Calculated properties

| Formula | Space group | Case | Functional | Workfunction [eV] |
|---|---|---|---|---|
| Ta₄AlC₃ (0001) surface | P6₃/mmc | Ta-terminated, with C beneath | r2SCAN | 5.2 |
| Sn5Te6 | R-3m | (01-12) surface, ending in half a plane of Sn over Sn, Te, Te, Te, Sn, Sn and Te | r2SCAN+rVV10 | 4.5 |
| Sr₂MnO₃Cl (001) surface | P4/nmm | Cl-terminated, with Sr beneath | r2SCAN | 4.8 |
| NiGaCr4Se8 | F-43m | (111) surface, ending in Cr over Ni | r2SCAN | 3.9 |
| SrIrIn₆ (100) surface | Pmma | terminated by half a plane of In, with In beneath | r2SCAN | 4.3 |
| La3CS2 | Fddd | (111) surface, ending in LaS over S | r2SCAN | 3.2 |
| V₆O₁₃ (115) surface | Fmmm | terminated by 5 O, with V beneath | r2SCAN | 5.5 |
| Sc₃ZrAl₈ (101̄1) surface | R3m | Sc-terminated, with 3 Al, Sc, Al and Zr beneath | r2SCAN | 3.8 |
| TaV₄W (100) surface | F4̄3m | terminated by half a plane of V, with W beneath | r2SCAN | 3.7 |
| Y₂Zn₃Ge (111) surface | Fmmm | ZnGe-terminated, with 2 Y beneath | r2SCAN | 3.7 |
| LaNi₂Ge₂ (101) surface | I4/mmm | terminated by half a plane of La, with Ni beneath | r2SCAN | 3.0 |
| WCo7 | P-6m2 | (10-11) surface, ending in 2 Co over 2 Co and WCo | r2SCAN | 4.6 |